Q: What does LDA give for Zn₂MgO₃ (space group Cm) (+1.6% strain applied along the [100] axis)?
A: The mean electron effective mass is 0.21 m_e.